Computed values

Task: estimate the the study of doping limits (r²SCAN, against HSE06's band edges) result for Rb2SnP2 in Ibam.
Answer: n-type Fermi-level limit below EC -0.04 eV and p-type pinning level E_pin − E_VBM 0.18 eV

Q: What does the study of doping limits (r²SCAN, against HSE06's band edges) give for Mg8ZnN6 in P63/mcm?
A: The n-type Fermi-level limit below EC is -0.32 eV and the p-type pinning level E_pin − E_VBM is 0.19 eV.

Q: What does the study of doping limits (r²SCAN, against HSE06's band edges) give for alpha-Dy₂S₃?
A: The n-type Fermi-level limit below EC is -1.49 eV, the p-type pinning level E_pin − E_VBM is 0.10 eV and the larger of the doping-limit offsets EC − E_lim(n) and E_lim(p) − EV is 0.10 eV.

Q: What does the study of doping limits (r²SCAN+rVV10, against HSE06's band edges) give for chalcopyrite ZnGeSb2 in I-42d?
A: The n-type Fermi-level limit below EC is 0.21 eV and the p-type pinning level E_pin − E_VBM is -0.48 eV.